First-principles data

crystal	symmetry	method	remark	energy of mixing from GaSb and GaP in the F-43m structure [meV/atom]
Ga4SbP3	P-43m	revPBE+D3(BJ)	doubtful: it includes the strain energy of another functional's geometry	52.44
Ga2SbP	P-4m2	DFT (r2SCAN)	-	79.76